{"compound": "GaAlSn", "space_group": "P2₁/m", "system": "119Sn Mössbauer parameters", "method": "r²SCAN", "isomer shift against CaSnO3 or SnO2 (Sn) [mm/s]": 2.45, "quadrupole splitting (Sn) [mm/s]": -0.59, "field gradient Vzz (Sn) [×10²¹ V/m²]": 7.11, "field gradient's asymmetry (Sn)": 0.21}
{"compound": "PtSnSe₄", "space_group": "C2/m", "system": "119Sn Mössbauer parameters", "method": "r2SCAN+rVV10", "isomer shift against CaSnO3 or SnO2 (Sn) [mm/s]": 1.56, "quadrupole splitting (Sn) [mm/s]": 0.36, "field gradient Vzz (Sn) [×10²¹ V/m²]": -3.98, "field gradient's asymmetry (Sn)": 0.75}
{"compound": "RhPtCuSn", "space_group": "F4̄3m", "system": "119Sn Mössbauer parameters", "method": "r²SCAN", "isomer shift against CaSnO3 or SnO2 (Sn) [mm/s]": 1.18, "quadrupole splitting (Sn) [mm/s]": 0.00}
{"compound": "YPd₄CuSn₂", "space_group": "R3̄m", "system": "119Sn Mössbauer parameters", "method": "r²SCAN", "isomer shift against CaSnO3 or SnO2 (Sn) [mm/s]": 1.58, "quadrupole splitting (Sn) [mm/s]": -0.68, "field gradient Vzz (Sn) [×10²¹ V/m²]": 8.16, "field gradient's asymmetry (Sn)": 0.00}
{"compound": "SnGe₂As₃", "space_group": "C2/m", "system": "119Sn Mössbauer parameters", "method": "r2SCAN+rVV10", "isomer shift against CaSnO3 or SnO2 (Sn) [mm/s]": 1.89, "quadrupole splitting (Sn) [mm/s]": 0.49, "field gradient Vzz (Sn) [×10²¹ V/m²]": -5.31, "field gradient's asymmetry (Sn)": 0.82}
{"compound": "La₂SnSi₂", "space_group": "Cmmm", "system": "119Sn Mössbauer parameters", "method": "r²SCAN", "isomer shift against CaSnO3 or SnO2 (Sn) [mm/s]": 2.28, "quadrupole splitting (Sn) [mm/s]": 2.17, "field gradient Vzz (Sn) [×10²¹ V/m²]": -23.5, "field gradient's asymmetry (Sn)": 0.85}
{"compound": "CoSnSe3", "space_group": "P21/m", "system": "119Sn Mössbauer spectrum", "method": "r2SCAN+rVV10", "isomer shift against CaSnO3 or SnO2 (Sn) [mm/s]": 2.50, "quadrupole splitting (Sn) [mm/s]": 0.39, "field gradient Vzz (Sn) [×10²¹ V/m²]": -4.73, "field gradient's asymmetry (Sn)": 0.16}
{"compound": "Ag₂Au₃Sn₂", "space_group": "P1̄", "system": "119Sn Mössbauer parameters", "method": "r²SCAN", "isomer shift against CaSnO3 or SnO2 (Sn) [mm/s]": 2.22, "quadrupole splitting (Sn) [mm/s]": -1.33, "field gradient Vzz (Sn) [×10²¹ V/m²]": 15.9, "field gradient's asymmetry (Sn)": 0.22}